DFT results

Crystal & Space group & Case & Theory & Surface energy [J/m2] \\
\hline
C$_{10}$H$_{8}$O$_{6}$Zn & C2/c & (111) surface plane, outermost layer H (out of HC$_{2}$), subsurface H (out of H$_{2}$C$_{2}$), HC (out of ZnHCO$_{3}$), H, H, HO, C, ZnO$_{3}$ (out of ZnHCO$_{3}$), HC$_{2}$ (out of H$_{2}$C$_{2}$), 2 C (out of HC$_{2}$) and HO$_{2}$ & r2SCAN+rVV10 & 0.2 \\
TiTe$_{4}$ & P4/mcc & (100) surface plane, outermost layer Te, subsurface Te and Ti & r2SCAN+rVV10 & 0.4 \\
Y$_{5}$Al$_{3}$C$_{4}$ & P4/mbm & (110) surface plane, outermost layer half a plane of Al, subsurface Al & DFT (r2SCAN) & 1.4 \\
NiCu & R-3m & (10-11) surface plane, outermost layer Cu, subsurface Ni & DFT (r2SCAN) & 2.0 \\
Ca2V2O7 & C2/m & (001) surface, ending in half a plane of Ca over 2 O & DFT (r2SCAN) & 0.7 \\
(NH$_{4}$)$_{2}$PaF$_{7}$ & P2$_{1}$/c & (001) surface plane, outermost layer half a plane of H, subsurface H & r2SCAN+rVV10 & 0.3 \\
GdCu & Pm-3m & (110) surface plane, outermost layer GdCu, subsurface GdCu & DFT (r2SCAN) & 1.1 \\
La$_{3}$Co$_{2}$Ga$_{3}$ & C2/m & (001) surface plane, outermost layer half a plane of Ga, subsurface La & DFT (r2SCAN) & 0.9 \\
BaAgP$_{3}$O$_{9}$ & P2$_{1}$2$_{1}$2$_{1}$ & (011) surface plane, outermost layer BaO, subsurface O & DFT (r2SCAN) & 0.4 \\
DyFeO3 & Pnma & (001) surface, ending in 2 O over O & r2SCAN+U & 1.5 \\
triclinic B$_{6}$Ba$_{2}$O$_{12}$Zn & P$\bar{1}$ & (001) surface plane, outermost layer Zn, subsurface O & DFT (r2SCAN) & 0.2 \\
Hg$_{3}$CdTe$_{4}$ & Pmn2$_{1}$ & (010) surface plane, outermost layer HgCdTe$_{2}$, subsurface Hg$_{2}$Te$_{2}$ & r2SCAN+rVV10 & 0.3 \\
Ag$_{2}$MgSnS$_{4}$ & I-4 & (110) surface plane, outermost layer half a plane of AgMg, subsurface S & DFT (r2SCAN) & 0.6 \\
SmRuSi & P4/nmm & (103) surface plane, outermost layer Si (out of RuSi), subsurface Sm, Ru (out of RuSi) and RuSi & DFT (r2SCAN) & 1.3 \\
BaPdIn$_{2}$ & Cmcm & (010) surface plane, outermost layer Ba, subsurface 2 In & DFT (r2SCAN) & 0.6 \\
CaSb$_{2}$ & P2$_{1}$/m & (001) surface plane, outermost layer Sb, subsurface Ca & r2SCAN+rVV10 & 0.6 \\
A15 Ti3Ir & Pm-3n & (110) surface, ending in half a plane of Ti over Ti and Ir & DFT (r2SCAN) & 2.2 \\
BeSnSb$_{2}$ & I-42d & (001) surface plane, outermost layer half a plane of Sb, subsurface BeSn & r2SCAN+rVV10 & 0.9 \\
Al$_{2}$Te$_{5}$ & C2/m & (10-1) surface plane, outermost layer half a plane of Te, subsurface Te and Te & r2SCAN+rVV10 & 0.2 \\
Ba$_{3}$CoSb$_{2}$O$_{9}$ & P6$_{3}$/mmc & (10-10) surface plane, outermost layer half a plane of Ba$_{2}$Co$_{2}$, subsurface O & r2SCAN+U & 0.9 \\
La$_{3}$Au$_{3}$Sb$_{4}$ & I-43d & (100) surface plane, outermost layer half a plane of La$_{2}$Au$_{2}$, subsurface 2 Sb & r2SCAN+rVV10 & 1.2 \\
BaVO$_{3}$Cl & Pnma & (101) surface plane, outermost layer Cl, subsurface Ba & DFT (r2SCAN) & 0.5 \\
TlErS$_{2}$ & R-3m & (10-110) surface plane, outermost layer S, subsurface TlEr & r2SCAN+rVV10 & 0.6 \\
Ti$_{2}$Pt$_{2}$AlSb & I-42d & (001) surface plane, outermost layer half a plane of Pt, subsurface Ti$_{2}$AlSb & DFT (r2SCAN) & 2.1 \\